DFT results

[rSCAN] GaAlAsSb (R3m), +2.4% biaxial strain in the (0001) plane: computed band gap = 0.00 eV
[DFT-PBE] hexagonal Cu₄InGe (#187): lattice constant a = 4.369 Å, lattice constant c = 5.379 Å, density = 8.246 g/cm³, mean distance to the nearest neighbour = 2.567 Å
[PBE+D3(BJ)] trigonal VPtS₂Se₂ (#156): density = 6.756 g/cm³, mean distance to the nearest neighbour = 2.449 Å, lattice constant a = 3.515 Å, lattice constant c = 10.75 Å, mean distance from the V site to its 6 nearest neighbours = 2.415 Å
[CHGNet 0.3.0+D3(BJ) (machine-learned potential)] Cd2SeS (P-4m2), +2% uniaxial strain along [100], other dimensions held (remark: without LO-TO splitting): top optical phonon = 212 cm-1
[MACE-MPA-0 (machine-learned potential)] trigonal HfTiN₂ (#156), -0.5% strain applied along the [1-100] axis: energy relative to the unstrained cell = 0.295 meV/atom, uniaxial stress, positive in tension = -1.769 GPa
[HSE06@PBE] Na5Sb5P6H2 (Cm), +3% shear strain between [100] and [010]: computed smallest direct gap = 1.204 eV
[DFT-PBE] monoclinic Ta₂Ti₂Si₃Ge (#6): density of states within about 0.2 eV of the Fermi level = 0.438 states/eV per atom
[PET-OMat-S (machine-learned potential)] tetragonal Be₁₂Ta (#139): shear modulus (Hill average) = 142.3 GPa, Young's modulus (Hill average) = 316.4 GPa, elastic constant C11 = 367.3 GPa, elastic constant C12 = -3.99 GPa, elastic constant C13 = 56.57 GPa, elastic constant C33 = 271.1 GPa; vs observed: Young's modulus 310 GPa (ceramic, 298 K)
[DFT-PBEsol] tetragonal Cr₂Bi (#139) (remark: doubtful): density of states within about 0.2 eV of the Fermi level = 1.149 states/eV per atom, mean Fermi velocity = 3.120 10⁵ m/s
[DFT-PBE] MnBiSbS₄, 2D sheet: net moment = 0.71 μB/atom
[DFT-PBE] tetragonal GeSi₃ (#115), (001) plane strained biaxially by -4.5%, remaining dimensions unchanged: energy relative to the unstrained cell = 57.63 meV/atom, mean in-plane stress, positive in tension = -10.63 GPa
[DFT (LDA)] tetragonal Cd₄S₂TeSe (#99): density of states at the Fermi level = 0.125 states/eV per atom
[DFT (r2SCAN)] monoclinic SnSi₇ (#8), lattice fixed to that of Si₇Ge: mean distance to the nearest neighbour = 2.334 Å, mean distance from the Sn site to its 4 nearest neighbours = 2.481 Å
[PBE+D3] Li2CdZnP2 (R3m), -1.5% uniaxial strain along [1-100]: hole mass (harmonic mean over directions) = 0.200 m_e
[DFT-PBE] cubic perovskite BaMoO₃ (#221): density of states within about 0.2 eV of the Fermi level = 0.377 states/eV per atom
[PBE+U] monoclinic TlFeHf₂F₁₁ (#12): volume = 16.4 Å³/atom